Calculated properties

SrAg₂SeTe in P3m1, #156 | r²SCAN | theoretical smallest direct gap: 0.790 eV
NbSe₂Cl₂ in P1̄, #2, nanosheet, 1-layer slab | HSE12s | theoretical smallest direct gap: 2.139 eV